First-principles data

formula	system	method	remark	result
EtCOOH adsorbed on Si(100)-(2×1), with one Cl on each dimer atom	coverage 0.85 per nm², intact	ωB97M-V//r²SCAN+rVV10	not checked against measurements; at best metastable, as a reacted form is lower in r2SCAN+rVV10	Ead (negative values indicate attraction to the surface) -0.31 eV
aminated m-HfO2(001) (3.8 bridging NH2, 3.8 bridging OH per nm²) with adsorbed HBr	coverage 0.95 per nm², intact	ωB97M-V//r²SCAN+rVV10	not checked against measurements; the surface is metastable, as it has a lower form; at best metastable, as a reacted form is lower in r2SCAN+rVV10	Ead (negative values indicate attraction to the surface) -0.42 eV
RuCp2 adsorbed on α-cristobalite SiO2(101) with 2.4 OSiMe3 and 2.4 OH per nm²	coverage 0.61 per nm², intact	CCSD(T)-corrected RPA+rSE//r²SCAN+rVV10	not checked against measurements; one of several forms of this termination	Ead (negative values indicate attraction to the surface) -0.47 eV
GaMe3 adsorbed on chlorinated rutile TiO2(110), with 2.6 terminal Cl and 2.6 bridging Cl per nm²	coverage 0.87 per nm², intact	HSE06-D3//r²SCAN+rVV10	not checked against measurements; depends on the slab's thickness; at best metastable, as a reacted form is lower in r2SCAN+rVV10	Ead (negative values indicate attraction to the surface) -1.02 eV
SiCl3N(CH3)2 adsorbed on Si-terminated TaSi2(10-12)	-	r²SCAN+rVV10//rev-vdW-DF2	the same calculation in rev-vdW-DF2 missed its lab check	adsorption energy, with more negative values meaning stronger binding -0.75 eV; ΔE_form against gas-phase CH4, NH3, SiH4, HCl and H2 -1.76 eV
N2O on fluorinated alpha-Al2O3(0001) with 15.3 bridge-bonded F per nm²	coverage 0.73 per nm², intact	ωB97M-V//r²SCAN+rVV10	not checked against measurements	Ead (negative values indicate attraction to the surface) -0.18 eV
H2S adsorbed on hydroxylated MgO(111), with 13.1 bridging OH per nm²	coverage 1.09 per nm², intact	r²SCAN+rVV10	not checked against measurements	Ead (negative values indicate attraction to the surface) -0.34 eV
SiO adsorbed on Mo(110) precovered with 10.7 O per nm²	1.12 nm² cell	RPBE//rev-vdW-DF2	the same calculation in rev-vdW-DF2 missed its lab check on clean surfaces; the layer has a lower arrangement that the search missed	adsorption energy, with more negative values meaning stronger binding -1.97 eV; E_ads − E_ads(clean surface), positive if weaker 0.73 eV
MeOH adsorbed on bare Si0.5Ge0.5(100), with buckled dimers (p(2×2))	coverage 0.82 per nm², intact	RPBE-D3//r²SCAN+rVV10	the same calculation in r2SCAN+rVV10 missed its lab check; one random arrangement of the alloy	Ead (negative values indicate attraction to the surface) -0.77 eV
CH3OH adsorbed on Cl-precovered Rh(111) with 7.0 Cl atoms per nm²	1.01 nm² cell	optB88-vdW//rev-vdW-DF2	the same calculation in rev-vdW-DF2 missed its lab check on clean surfaces	adsorption energy, with more negative values meaning stronger binding -0.55 eV; E_ads − E_ads(clean surface), positive if weaker 0.14 eV
Ta(NtBu)(NEt2)3 adsorbed on β-Si3N4(0001) with 6.0 OH and 6.0 NH per nm²	coverage 0.67 per nm², intact	ωB97M-V//r²SCAN+rVV10	not checked against measurements; the surface is metastable, as it has a lower form; at best metastable, as a reacted form is lower in r2SCAN+rVV10	Ead (negative values indicate attraction to the surface) -1.24 eV
EtSH adsorbed on Ge(100)-(2×1), with one H on each dimer atom	coverage 0.78 per nm², intact	ωB97M-V//r²SCAN+rVV10	not checked against measurements	Ead (negative values indicate attraction to the surface) -0.39 eV
SF4 adsorbed on the Ir(111)(2×2)-O surface with O in fcc hollows at 1/4 ML	coverage 0.98 per nm², intact	vdW-DF2	not checked against measurements; at best metastable, as a reacted form is lower in r2SCAN+rVV10	Ead (negative values indicate attraction to the surface) -0.33 eV
CF2CCHCCF adspecies on the Al termination of CuAl2(001) (theta phase)	-	rev-vdW-DF2	this method missed its lab check	adsorption energy, with more negative values meaning stronger binding -4.50 eV; ΔEf (vs. HF(g), CH4(g), H2(g)) 8.16 eV
HNEtMe adsorbed on Ru(0001), with a full layer of H in fcc hollows	coverage 0.99 per nm², intact	vdW-DF2	not checked against measurements	Ead (negative values indicate attraction to the surface) -0.44 eV
pyrrole adsorbed on bare cubic TaN(100), distorted	coverage 0.65 per nm², intact	rev-vdW-DF2	the same calculation in r2SCAN+rVV10 missed its lab check; the thin slab distorts; the surface is metastable, as it has a lower form	Ead (negative values indicate attraction to the surface) -1.75 eV
surface-bound cyclo[CH2CH2CH2CH2CH2] on the Si-terminated RhSi(011) slab (MnP-type bulk cell with b < a < c)	-	optB88-vdW//rev-vdW-DF2	the same calculation in rev-vdW-DF2 missed its lab check	adsorption energy, with more negative values meaning stronger binding -0.60 eV; formation energy w.r.t. CH4(g) + H2(g) 2.88 eV
CH2CHCHCCH2 adsorbed at the (011) face of PtSi with Si termination (axis convention b < a < c)	-	RPBE//rev-vdW-DF2	the same calculation in rev-vdW-DF2 missed its lab check	adsorption energy, with more negative values meaning stronger binding -2.00 eV; formation energy w.r.t. CH4(g) + H2(g) 5.55 eV
tBuCOOH adsorbed on bare β-Mo2N(001)	coverage 0.69 per nm², intact	r²SCAN+rVV10	this method missed its lab check; the surface is metastable, as it has a lower form	Ead (negative values indicate attraction to the surface) -2.11 eV
fluorinated m-ZrO2(-111) (18.0 F/nm²) with adsorbed SiCl4	coverage 0.75 per nm², intact	RPA+rSE@PBEsol//r²SCAN+rVV10	not checked against measurements; the surface is metastable, as it has a lower form	Ead (negative values indicate attraction to the surface) -0.43 eV